DFT results

1. Ag2GaBS4 (I-4): r²SCAN one-third of the trace of the high-frequency dielectric tensor 6.664, long-wavelength index of refraction (isotropic average) 2.582, extraordinary minus ordinary refractive index -0.083
2. CsSbS2 (#160): r²SCAN (remark: without LO-TO splitting) top zone-centre optical mode 253 cm⁻¹
3. TaMoSi2As2 (#99): WC average volume per atom 15.6 Å³/atom
4. Al6AsN5 (P31m): r²SCAN (remark: doubtful) directionally averaged hole effective mass (harmonic mean) 1.710 m_0
5. CdY2Ag (#123), on the lattice of MgY2Ag: r²SCAN electronic DOS in a window of about ±0.2 eV centered on the Fermi energy 0.743 states/eV per atom, average v_F 3.845 10⁵ m/s
6. Sr2OsH6 (#225): LDA one-third of the trace of the high-frequency dielectric tensor 4.548, long-wavelength index of refraction (isotropic average) 2.133, extraordinary minus ordinary refractive index 0.000
7. LuInOSe2 (#129): HSE06 average volume per atom 20.7 Å³/atom
8. K2CdSnO4 (#82): MACE-MPA-0 (machine-learned potential) (remark: doubtful: it relaxed to a cell whose proportions differ from the given one's by over 8%) average volume per atom 19.4 Å³/atom
9. LiNbO2 (P63/mmc), +3% uniaxial strain along [11-20], other dimensions held: PBEsol lowest q = 0 optical phonon frequency ν_opt (minus sign if imaginary) 63.99 cm⁻¹
10. Cd4S3Te (Cm): PET-OMAD-S (machine-learned potential) average volume per atom 26.9 Å³/atom
11. In2AsN (#123): TASK electronic DOS in a window of about ±0.2 eV centered on the Fermi energy 0.393 states/eV per atom, average v_F 4.950 10⁵ m/s
12. VPd (Pmma): HISS lowest q = 0 optical phonon frequency ν_opt (minus sign if imaginary) -132.4 cm⁻¹
13. SrAu2ZnGa (#119): PBEsol (remark: without LO-TO splitting) top zone-centre optical mode 167 cm⁻¹
14. Al6P2As3Sb (#25): LDA conduction-band effective mass 0.33 m_0
15. La2CrNiO6 (#148): PBEsol shear sound speed (polycrystalline) 2.889 km s⁻¹, elastic-constant Debye temperature T_D 430.7 K
16. SrLaAgSn (#216): HSE06 lowest q = 0 optical phonon frequency ν_opt (minus sign if imaginary) 61.74 cm⁻¹